crystal; symmetry; case; theory; remark; result
beta-Si₃N₄; -; Ti–C defect pair (Ti_{Si}–C_{Si}), in its lowest form at each charge; DD-r2SCAN; not checked against measurements; "relaxation volume in charge state -1 with the Fermi level at the valence band maximum 2.8 Å^3; relaxation volume ΔV_rel of the -1 charge state, Fermi energy at the conduction band edge 0.6 Å^3"
diamond cubic Si; -; S–N defect pair (S_{Si}–N_{Si}), in its lowest form at each charge; DD-r2SCAN; -; "relaxation volume in charge state +1 with the Fermi level at the valence band maximum -20.8 Å^3; relaxation volume ΔV_rel of the +1 charge state, Fermi energy at the conduction band edge -23.5 Å^3; slope of defect formation energy vs. (001) biaxial tensile strain, charge state +1, Fermi level at VBM 163 meV/%; rate of change of the formation energy with uniaxial-stress tensile strain along [110], q = +1, Fermi energy at the valence band edge, lowest value over orientations -15 meV/%; max. dE_f/dε over orientations (uniaxial stress ∥ [110], tensile ε > 0, q = +1, EF = E_VBM) 167 meV/%"
3C-SiC; F-43m, No. 216; C–Al defect pair (C_{Si}–Al_{Si}), in its lowest form at each charge; r²SCAN; not checked against measurements; "relaxation volume in charge state +1 with the Fermi level at the valence band maximum -2.9 Å^3; relaxation volume ΔV_rel of the +1 charge state, Fermi energy at the conduction band edge -3.3 Å^3; min. slope of formation energy vs. (001) biaxial tensile strain across orientational variants of the defect, q = +1, EF = VBM 52 meV/%; largest (most positive) strain derivative of the formation energy among defect orientations, (001) biaxial tension, charge state +1, Fermi level at the valence band maximum 60 meV/%; rate of change of the formation energy with uniaxial-stress tensile strain along [110], q = +1, Fermi energy at the valence band edge, lowest value over orientations 4 meV/%; max. dE_f/dε over orientations (uniaxial stress ∥ [110], tensile ε > 0, q = +1, EF = E_VBM) 52 meV/%"
zinc-blende GaP; F-43m, No. 216; Y dopant on a Ga site, in its lowest form at each charge; DD-r2SCAN; not checked against measurements; "relaxation volume ΔV_rel of the 0 charge state 19.8 Å^3; rate of change of formation energy with (001) in-plane biaxial tensile strain at charge 0 -128 meV/%; formation energy change per unit tensile strain under [110] uniaxial stress, defect charge 0 -63 meV/%"
cubic GaAs; -; Si–Mg defect pair (Si_{Ga}–Mg_{Ga}), in its lowest form at each charge; r²SCAN; -; "relaxation volume ΔV_rel of the 0 charge state 3.9 Å^3; min. slope of formation energy vs. (001) biaxial tensile strain across orientational variants of the defect, charge 0 -27 meV/%; largest (most positive or least negative) strain derivative of the formation energy among defect orientations, (001) biaxial tension, q = 0 -17 meV/%; lowest slope of formation energy vs. tensile strain among defect orientations, uniaxial stress along [110], charge 0 -15 meV/%; strain sensitivity of the defect formation energy under [110] uniaxial tensile stress, signed maximum over orientations (q = 0) -7 meV/%"
cubic Y2O3; Ia-3; interstitial Ti, in the lowest form on its migration path; GGA-PBEsol; "depends on the cell's size; not checked against measurements"; "relaxation volume in charge state +4 with the Fermi level at the valence band maximum 21.4 Å^3; relaxation volume ΔV_rel of the +4 charge state, Fermi energy at the conduction band edge 37.8 Å^3"
wurtzite ZnO; P6₃mc, No. 186; Cu–Al defect pair (Cu_{Zn}–Al_{Zn}), in its lowest form at each charge; DD-r2SCAN; not checked against measurements; "relaxation volume in charge state +1 with the Fermi level at the valence band maximum -2.2 Å^3; relaxation volume ΔV_rel of the +1 charge state, Fermi energy at the conduction band edge 0.3 Å^3; slope of defect formation energy vs. (001) biaxial tensile strain, charge state +1, Fermi level at VBM -6 meV/%; rate of change of the formation energy with uniaxial-stress tensile strain along [100], q = +1, Fermi energy at the valence band edge, lowest value over orientations -17 meV/%; max. dE_f/dε over orientations (uniaxial stress ∥ [100], tensile ε > 0, q = +1, EF = E_VBM) 6 meV/%"
bixbyite Sc₂O₃; -; interstitial Ge, in the lowest form on its migration path; r²SCAN; not checked against measurements; relaxation volume ΔV_rel of the 0 charge state 15.6 Å^3
HfSiO4; I41/amd; P on Si's site next to P on Si's site, in its lowest form at each charge; r²SCAN; "the pair may not be bound; not checked against measurements"; "relaxation volume in charge state -2 with the Fermi level at the valence band maximum 8.5 Å^3; relaxation volume ΔV_rel of the -2 charge state, Fermi energy at the conduction band edge 0.6 Å^3; slope of defect formation energy vs. (001) biaxial tensile strain, charge state -2, Fermi level at VBM -141 meV/%; rate of change of the formation energy with uniaxial-stress tensile strain along [100], q = -2, Fermi energy at the valence band edge, lowest value over orientations -75 meV/%; max. dE_f/dε over orientations (uniaxial stress ∥ [100], tensile ε > 0, q = -2, EF = E_VBM) -59 meV/%"
theta-Al₂O₃; -; Si–Mg defect pair (Si_{Al}–Mg_{Al}), in its lowest form at each charge; HSEsol; "the pair may not be bound; not checked against measurements"; "relaxation volume in charge state -2 with the Fermi level at the valence band maximum 9.5 Å^3; relaxation volume ΔV_rel of the -2 charge state, Fermi energy at the conduction band edge -4.9 Å^3; slope of defect formation energy vs. (001) biaxial tensile strain, charge state -2, Fermi level at VBM -93 meV/%; strain derivative of the defect formation energy under uniaxial tension along [100], charge state -2, Fermi level at the VBM -73 meV/%"
bixbyite In₂O₃; Ia-3, No. 206; Ga dopant on an In site, in its lowest form at each charge; r²SCAN; not checked against measurements; "relaxation volume ΔV_rel of the 0 charge state -8.5 Å^3; rate of change of formation energy with (001) in-plane biaxial tensile strain at charge 0 90 meV/%; lowest slope of formation energy vs. tensile strain among defect orientations, uniaxial stress along [110], charge 0 22 meV/%; strain sensitivity of the defect formation energy under [110] uniaxial tensile stress, signed maximum over orientations (q = 0) 39 meV/%"
V; Im-3m, No. 229; interstitial B, most stable site, B next to 6 V; r²SCAN; "run without spin, though r2SCAN would give the crystal moments; rough, from a coarse k-mesh"; relaxation volume 8.9 Å^3